Computed values

PBEsol gives As replacing S (As_S) (2-fold site) in SrB2S4 (R-3) (1/24 substitution) a unit-cell edge length a of 8.613 Å, a lattice parameter c of 21.30 Å, a doped-site bond distance d_avg, averaged over the 2 nearest neighbours of 1.999 Å and a per-atom volume change ΔV/V0 of -0.398 %. HSE06 gives CsBr3 (Pnma) a theoretical minimum direct band gap of 3.574 eV. HSE06 predicts that a NaCdSbS3(001) slab (C2/c) (t_film = 16.5 Å) has a nearest-neighbor distance averaged over all atoms of 2.533 Å, a film thickness (nucleus to nucleus) of 13.70 Å and a smallest interatomic separation of 2.433 Å. r2SCAN gives a neutral Sc vacancy defect (Vac_Sc) in a sheet of ScTe3 (simulation box of 32 atoms) (remark: doubtful) a work function Φ of 4.99 eV. PBEsol gives a neutral Ti vacancy defect (Vac_Ti) (site 2 of 2) in Ti3CrN4 (R-3m) (32-atom supercell, referenced to the pure elements) a ΔEf of 3.79 eV. MS1 gives Ni replacing Al (Ni_Al) in Ta2AlC MAX phase (P63/mmc) (1/8 substitution) (remark: doubtful: it includes the strain energy of another functional's geometry) a substitutional energy of 1.14 eV. SevenNet-l3i5 (machine-learned potential) gives Fe2Co3Ni4 (C2/m) (remark: doubtful: it relaxed to a cell whose proportions differ from the given one's by over 8%) a minimum optical phonon frequency ω_min at the Γ point (imaginary modes negative) of 149.0 cm-1. HSE06 predicts that Ag replacing In (Ag_In) in corundum-type In2S3 (1/16 substitution) has a theoretical energy gap between occupied and unoccupied states of 0.791 eV, a M_tot per cell of 2 Bohr magnetons and a maximum local spin moment of 0.384 Bohr magnetons.